Within DFT (PBEsol), baddeleyite-type titania (P2<sub>1</sub>/c, #14) (+3% isotropic strain within the (001) plane) is found to have a calculated electronic band gap of 2.29 eV. As measured, unstrained TiO2 (anatase, I41/amd) has a band gap of 3.23 eV.
HfNb<sub>2</sub>O<sub>7</sub> (Pa-3, #205) was studied in HISS, where its calculated electronic band gap equals 6.11 eV.